First-principles data

At the RPBE//rev-vdW-DF2 level, F transfer to the surface (SiHF* → SiH* + F*) on the Si-terminated C54-TiSi$_2$(111) slab with a preadsorbed Si adlayer of 17.6 atoms nm⁻² (periodic surface cell of 1.36 square nanometres) (remark: the surface itself rearranges; the layer rearranges into a lower form than its reference; the layer has a lower arrangement that the search missed; the search may have missed a lower arrangement of the layer) shows an activation barrier relative to the adsorbed reactant of 1.47 eV.

According to r2SCAN with semicore states, a Ga atom (bonded to 4 O at 1.82 to 1.89 Å) in amorphous In-Ga-Zn oxide (In:Ga:Zn = 1:1:2) (defect-free, quenched sample 5) (remark: such values missed their lab check; a learned potential made the glass) has a ⁷¹Ga QCC (C_Q) of 18.8 MHz.

According to RPBE//r2SCAN+rVV10, the reaction CH3* + H* → CH4(g) (recombinative desorption) at two bonded surface atoms (Ga-CH3 and N-H) on otherwise clean GaN(10-10) (1.32 nm² cell) (remark: not checked against measurements) has a reaction energy to the separated products of 1.11 eV, a reaction energy to the adsorbed products, before desorption of 1.22 eV and an energy required to desorb the gaseous product of -0.11 eV.

At the CCSD(T)//ωB97X-D3(BJ) level, dissociative electron capture by gaseous InH$_3$(CO) to form the InH$_3$⁻ anion and neutral CO (remark: not checked against measurements) shows a thermodynamic threshold (T = 0 K) of -0.33 eV.